DFT results

Compound; Symmetry; Case; Functional; Remark; Result
AgMnSe₂(112̄0); P3̄m1, trigonal; 7.5-Å-thick slab; DFT (PBEsol); -; E_vac − EF 4.9 eV
MgMoF5; C2/c; -; HSE06 hybrid DFT; not the ground state; "calculated widest band gap in the vicinity of the Fermi level 3.460 eV; calculated highest occupied to lowest unoccupied eigenvalue gap 3.460 eV; largest atomic spin magnetic moment 1.972 μB"
Ca₄PdN₂; Cmcm, orthorhombic; Sr-for-Ca substitution (4-fold site), site fraction 1/16; HSE06 hybrid DFT; -; "calculated widest band gap in the vicinity of the Fermi level 0.821 eV; calculated highest occupied to lowest unoccupied eigenvalue gap 0.821 eV"
NpPd2Si2; I4/mmm; (100) surface, 4.0 Å film; r2SCAN meta-GGA; not the ground state; E_vac − EF 4.2 eV